Simulation summary

At the DFT-LDA level, AlCu9In2 in Immm, No. 71 (remark: doubtful: it includes the strain energy of another functional's geometry) shows a ΔE_mix vs. Fm-3m Cu3Al and Fm-3m Cu3In of -1.559 meV per atom. According to rSCAN, B2Ba2MgS6 in C2/m, No. 12 has a calculated direct band gap of 2.218 eV. According to HSE, As3GeInZn in Cm, No. 8 (remark: doubtful) has a calculated bandgap of 0.25 eV. According to r²SCAN, the (110) face of Ag3Al3Cu in I4mm, No. 107 (slab thickness = 10.5 Å) (remark: doubtful: the k-mesh, or the interpolation on it, may be too coarse) has a work function φ of 4.46 eV. According to BLYP, CSi2 in I4_1/amd, No. 141 (remark: doubtful: it includes the strain energy of another functional's geometry) has a formation energy per atom of 0.22 eV atom⁻¹. According to HSE, the (100) face of SbScY in P4/nmm, No. 129 (slab thickness = 4.3 Å) has an average DOS within approximately ±0.2 eV of the Fermi level of 0.959 states/eV per atom. At the GGA-PBEsol level, Cs2LiSb in Cmcm, No. 63 shows an elastic Debye temperature θ_D of 113.5 K. According to GGA-PBEsol, the (110) face of PtTa in P4/mmm, No. 123 (slab thickness = 5.9 Å) has a surface energy per unit area of 2.79 J m-2. At the GGA-PBEsol level, the (0001) surface of Nb2V3Mo2 in R-3m (18.7 Å film) shows a work function φ of 3.91 eV. According to r²SCAN, a neutral Ge vacancy in CaGeO3 in R-3 (40-atom cell, from the pure elements) has a formation energy of 11.15 eV. According to r²SCAN, a neutral scandium-site vacancy (VSc) in CaCuScSe3 in P2_1/m, No. 11 (vs. pure elements, 24 atoms/cell) has a formation energy of 6.68 eV. At the r2SCAN+D3(BJ) level, Ni5SSeSi in Cmcm, No. 63 shows a mean S–neighbor distance (4 nearest neighbors) of 2.183 Å. At the DSH level, substitutional tin on the arsenic site (SnAs) in AsNbO4 in P-1, No. 2 (1 out of 6) shows a calculated E_LUMO − E_HOMO of 1.813 eV, a net μ_spin per cell of 1 μ_B and a maximum local spin moment of 0.148 μ_B. At the HSE12 level, the (100) face of AgAsGa2Se2 in I-4m2, No. 119 (slab thickness = 8.0 Å) shows an E_vac − E_CBM of 4.27 eV. According to r2SCAN+D3(BJ), a neutral oxygen interstitial (O_{i}) in Au in R-3m, No. 166 (vs. pure elements, 27 atoms/cell) (remark: doubtful) has a formation energy of 1.42 eV. According to HSE, a neutral La-on-Rh antisite in LaRhPF in P4/nmm (32-atom cell) has an average DOS within approximately ±0.4 eV of the Fermi level of 0.306 states/eV per atom. At the r²SCAN level, a thin (110)-oriented layer of FeNi (parent-cubic {110} orientation, thickness of about 10 Å, with replacement of the outermost iron by molybdenum) (remark: doubtful) shows a work function φ of 4.00 eV. At the TM level, the (110) face of CuPd2Sc3 in P4/mmm, No. 123 (slab thickness = 9.2 Å) (remark: doubtful) shows an average DOS within approximately ±0.2 eV of the Fermi level of 0.704 states/eV per atom. At the PET-OMAD-S (machine-learned potential) level, Ca3O14Sr3V4 in Cmmm, No. 65 shows a volume of 11.6 Å³/atom. According to HSE, the (001) face of Ag4Cu in Cmcm, No. 63 (slab thickness = 8.0 Å) (remark: doubtful: the k-mesh, or the interpolation on it, may be too coarse) has an average DOS within approximately ±0.2 eV of the Fermi level of 0.249 states/eV per atom. According to GGA-PBEsol, the (0001) face of C40 NbSi2 (slab thickness = 11.0 Å) has a surface energy per unit area of 2.53 J m-2. According to GGA-PBEsol, Ag2AlGaTe4 in Pc, No. 7 has a volume of 30.2 Å³/atom. According to GGA-PBEsol, the (110) surface of Cr2CoGe in F-43m (4.0 Å film) (remark: doubtful) has an average DOS within approximately ±0.2 eV of the Fermi level of 0.912 states/eV per atom and a maximum local spin moment of 1.620 μ_B. At the GGA-PBEsol level, substitutional arsenic on the zinc site (AsZn) in zinc-blende OZn (1 out of 16) shows a substitution energy of 2.89 eV. At the r²SCAN level, Ir3PtAl4 in Pmmm (remark: doubtful: the k-mesh, or the interpolation on it, may be too coarse) shows a cell parameter a of 3.269 Å, a unit cell dimension b of 4.093 Å and a unit cell dimension c of 8.189 Å. According to r²SCAN, neutral silver on the yttrium site (AgY) (site 2 of 2) in AgPd12Y3 in P4/mmm, No. 123 (supercell of 32 atoms) has an average DOS within approximately ±0.4 eV of the Fermi level of 0.684 states/eV per atom. According to HSE, the (010) face of O2Sc in C2/m, No. 12 (slab thickness = 6.7 Å) has a mean distance to the closest neighbouring atom of 1.820 Å, a z_max − z_min of the slab's atomic positions of 5.195 Å and a minimum distance between any two atoms of 1.418 Å. According to GGA-PBEsol, AgCdSc4 in Cmmm, No. 65 has a volume of 21.6 Å³/atom. At the HSE level, W substituting for Mo (next to 9 Ge) in TaMo3Ge7Si in Pm (1 in 6) shows a substitution energy of 0.62 eV. At the optB88-vdW level, Ba2LaIrO6 in R-3 shows an average DOS within approximately ±0.4 eV of the Fermi level of 0.428 states/eV per atom, a DOS spin polarization near E_F of -38.50 % and a maximum local spin moment of 1.044 μ_B. At the HISS+SOC level, a thin (010)-oriented layer of Li2O3Pb (about 14 Å thick, with tin in place of the outermost lead) shows a calculated bandgap of 3.11 eV. According to DFT-LDA, the (101) surface of Au8Al in I4/mmm (14.4 Å film) has a work function φ of 5.28 eV.